V_O + F near the interface of m-HfO$_{2}$(001) on amorphous SiO$_{2}$, depth in a-SiO$_{2}$ = 6.2 Å, relative to interface 1
functional: HSE06 hybrid DFT
remark: one site in one model; shallow levels aren't counted
stable charge state with the Fermi level at the VBM of monoclinic HfO$_{2}$: 1 e
equilibrium charge state q for E$_{F}$ at the monoclinic HfO$_{2}$ CBM: -1 e